DFT results

## Co3Si (P63/mmc), Pb substituting for Co, 1 in 18
DFT-LDA results
density of states within about 0.4 eV of the Fermi level: 1.351 states/eV per atom

## C2Hf4InMg (P-6m2), Cd_In, site fraction 1/4
DFT (PBEsol) results
density of states within about 0.4 eV of the Fermi level: 0.521 states/eV per atom

## PdTe5 (P2/m), Mn substituting for Pd, 1 in 4
HSEsol results
density of states within about 0.4 eV of the Fermi level: 0.320 states/eV per atom
spin polarisation near the Fermi level: 12.59 %
net spin moment of the cell: 3.905 μB
largest spin moment on one atom: 4.316 μB

## Ge2Si5C5 (P3m1), neutral Ge vacancy (3-fold site), 48-atom cell
hybrid DFT (HSE06) results
density of states within about 0.4 eV of the Fermi level: 0.159 states/eV per atom

## CoRu2 (P-3m1), Pd_Ru, site fraction 1/18
DFT (PBEsol) results
density of states within about 0.4 eV of the Fermi level: 1.301 states/eV per atom
spin polarisation near the Fermi level: -5.33 %
largest spin moment on one atom: 1.034 μB

## GaGePt6 (I-42m), Ga_Ge[0], 32-atom simulation cell
DFT (PBEsol) results
density of states within about 0.4 eV of the Fermi level: 0.482 states/eV per atom

## IrPt2Zr (P4/mmm), Nb_Zr, site fraction 1/8
hybrid DFT (HSE06) results
density of states within about 0.4 eV of the Fermi level: 0.418 states/eV per atom

## AlB2Ir5Mg2 (P4/mbm), Co_Ir (4-fold site), site fraction 1/20
DFT (PBEsol) results
density of states within about 0.4 eV of the Fermi level: 0.335 states/eV per atom

## Al5As3InP3 (P3m1), In_Al[0] (site 3 of 5), 36-atom simulation cell
BEEF-vdW results
density of states within about 0.4 eV of the Fermi level: 0.251 states/eV per atom

## LaZrGe (P4/nmm), neutral La interstitial, 24-atom cell
r2SCAN+D3(BJ)+SOC results
density of states within about 0.4 eV of the Fermi level: 0.863 states/eV per atom

## BLaPtRh2 (P4/mmm), N_i[0], 30-atom simulation cell
DFT (r2SCAN) results
density of states within about 0.4 eV of the Fermi level: 0.266 states/eV per atom

## AlNiRuTi (F-43m)
r2SCAN+rVV10 results
density of states within about 0.4 eV of the Fermi level: 0.660 states/eV per atom